SevenNet-0 (machine-learned potential) gives ZnAl<sub>2</sub>GeO<sub>6</sub> (R3) (at the lattice parameters of Sc<sub>2</sub>ZnGeO<sub>6</sub>) a lowest ω<sub>opt</sub>(Γ) (< 0 if imaginary) of 50.02 cm⁻¹.
PBEsol predicts that Hg<sub>3</sub>Cd<sub>3</sub>S<sub>4</sub>Te<sub>2</sub> (P3m1) has a lowest ω<sub>opt</sub>(Γ) (< 0 if imaginary) of 13.95 cm⁻¹ and a lattice thermal conductivity κ<sub>⊥</sub> (normal to c) at 300 K of 1.053 W/mK.
PBEsol predicts that K2TiBr4Cl2 (No. 139) has a lowest ω<sub>opt</sub>(Γ) (< 0 if imaginary) of -32.77 cm⁻¹, a mean clamped-ion dielectric constant of 4.157 and a directionally averaged long-wavelength refractive index of 2.039.
PET-OMat-S (machine-learned potential) gives Ga5PAs3Sb (R3m) (+2.25% uniaxial strain along [11-20]) a lowest ω<sub>opt</sub>(Γ) (< 0 if imaginary) of 37.79 cm⁻¹.
PET-MAD-S 1.6 (machine-learned potential) gives the barium magnesium copper phosphide Ba<sub>3</sub>Mg<sub>2</sub>Cu<sub>2</sub>P<sub>4</sub> (P-3m1) a lowest ω<sub>opt</sub>(Γ) (< 0 if imaginary) of 53.19 cm⁻¹.
PET-OMat-S (machine-learned potential) gives the titanium tantalum vanadium nitride TiTa<sub>3</sub>V<sub>2</sub>N<sub>6</sub> (R32) a lowest ω<sub>opt</sub>(Γ) (< 0 if imaginary) of 149.7 cm⁻¹.
PBEsol predicts that rock-salt yttrium mononitride (Fm-3m) (-3% [001] uniaxial strain) has a lowest ω<sub>opt</sub>(Γ) (< 0 if imaginary) of 116.9 cm⁻¹.
HSE06 gives YPdP (P63/mmc) (on the lattice of LaPdP) a lowest ω<sub>opt</sub>(Γ) (< 0 if imaginary) of 63.41 cm⁻¹.
PBEsol gives Cd<sub>5</sub>Se<sub>4</sub>Te (R-3m) a lowest ω<sub>opt</sub>(Γ) (< 0 if imaginary) of 35.98 cm⁻¹.
HSE06 predicts that HfNb intermetallic (P2<sub>1</sub>/m) has a lowest ω<sub>opt</sub>(Γ) (< 0 if imaginary) of 45.24 cm⁻¹.
HSE06 predicts that YLaCN<sub>2</sub>O<sub>2</sub> (P3m1) (at 20 GPa) has a lowest ω<sub>opt</sub>(Γ) (< 0 if imaginary) of 99.35 cm⁻¹.
PET-OMat-S (machine-learned potential) gives Ta<sub>2</sub>W<sub>2</sub>Co intermetallic (I4/mmm) (remark: not the ground state) a lowest ω<sub>opt</sub>(Γ) (< 0 if imaginary) of 82.71 cm⁻¹.